PBEsol+D3(BJ) predicts that monoclinic InAlAsP (Cm, No. 8) (remark: doubtful: it includes the strain energy of another functional's geometry) has an energy of mixing from InAlAs2 and InAlP2 in the Cm structure of 3.194 meV/atom.